Computed values

Compound & Space group & Method & Result \\
\hline
orthorhombic NiRhGe & Pnma & DFT-r2SCAN & bulk modulus 214 GPa \\
monoclinic CaSeO3 & P21/c & G0W0 from r2SCAN & theoretical G₀W₀ gap 7.07 eV \\
InSbS4 & P2/m & r2SCAN+rVV10 & atomic volume 23.0 Å^3/atom \\
tetragonal Mo3B2 & P4/mbm & DFT-r2SCAN & E_form -0.40 eV/atom \\